First-principles data

When Cu2Ti (space group P6/mmm) is calculated with DFT (LDA) (remark: without LO-TO splitting), the highest Γ-point phonon frequency is 254 cm^-1.

When V3Mn2Fe (space group P4/mmm) is calculated with MACE-MPA-0 (machine-learned potential) (remark: without LO-TO splitting), the highest Γ-point phonon frequency is 303 cm^-1.

When Rb2K2NaF5 (space group C2/m) is calculated with DFT-PBEsol (remark: without LO-TO splitting), the highest Γ-point phonon frequency is 273 cm^-1.

When SnPb2Se3 (space group P-3m1) is calculated with SevenNet-l3i5 (machine-learned potential) (remark: without LO-TO splitting), the highest Γ-point phonon frequency is 153 cm^-1.

When SrAl2S4 (space group I422) (on the lattice of BaAl2S4) is calculated with PET-OMat-S (machine-learned potential) (remark: without LO-TO splitting), the highest Γ-point phonon frequency is 491 cm^-1.

When RhIr2V (space group P4/mmm) (ε_biax = +2% in the (110) plane) is calculated with PET-OMAD-S (machine-learned potential) (remark: without LO-TO splitting), the highest Γ-point phonon frequency is 204 cm^-1.

We ran PET-OMat-S (machine-learned potential) on W3Fe5 (space group R32) (remark: without LO-TO splitting) and found that its highest Γ-point phonon frequency is 312 cm^-1.

When Rh3V (space group Pm-3m) (ε_[001] = +1.2%, uniaxial) is calculated with PET-MAD-S 1.6 (machine-learned potential) (remark: without LO-TO splitting), the highest Γ-point phonon frequency is 235 cm^-1.

We ran DFT (r2SCAN) on Al2GaN2P (space group Cm) (ε_biax = +2.4% in the (100) plane) (remark: without LO-TO splitting) and found that its highest Γ-point phonon frequency is 670 cm^-1.

We ran DFT-PBEsol on RhTiHf2 (space group P4/mmm) (remark: without LO-TO splitting) and found that its highest Γ-point phonon frequency is 237 cm^-1.

When Al3P2Sb (space group Imm2) is calculated with DFT-PBEsol (remark: without LO-TO splitting), the highest Γ-point phonon frequency is 430 cm^-1.

We ran DFT (r2SCAN) on InSc2YN4 (space group P4/mmm) (+2% (001) biaxial strain, out-of-plane dimension fixed) (remark: without LO-TO splitting) and found that its highest Γ-point phonon frequency is 527 cm^-1.